First-principles data

zirconium ditelluride, ultrathin sheet, two layers, parallel, Te over a deeper Te by PBE+D3(BJ) -> work function Φ 4.88 eV